Simulation summary

HSE06 gives the S_{N}–V_{B} pair in c-BN (charge -1, spin 1/2, about C3v symmetry, nucleus: B with 4 N at 1.49 to 1.58 Å, 2.83 Å from the atom with the most spin, mean of 6 alike) (remark: in a test radical the isotropic part was over 25% off the all-electron value) a principal ¹¹B hyperfine coupling constant of smallest magnitude of -3.10 MHz, a boron-11 HFC principal value (second largest in magnitude) of -5.57 MHz, a ¹¹B principal hyperfine component Azz (largest in magnitude) of -6.17 MHz and a core-polarization contribution to the ¹¹B isotropic hyperfine coupling constant of 0.52 MHz.